Cd$_2$Sn$_2$AsP$_3$ in C2, No. 5, indium replacing cadmium, 1 in 8
functional: DFT-LDA
remark: doubtful: it includes the strain energy of another functional's geometry
substitution energy: 0.28 eV

LaScSi$_2$O$_7$ in C2, No. 5
functional: GGA-PBE
mean electronic relative permittivity: 3.531
long-wavelength refractive index (mean over directions): 1.879

AuGaO2 in P63/mmc, Zn substituting for Ga, 12.5% Zn
functional: GGA-PBE
density of states within about 0.4 eV of the Fermi level: 0.154 states/eV per atom

magnesium zinc oxide Mg$_2$ZnO$_3$, slab cut parallel to the (001) plane, about 9 Å thick ({110} on the underlying cubic axes), with Cd for the outermost Mg
functional: PBE+rVV10L
ionization potential: 4.52 eV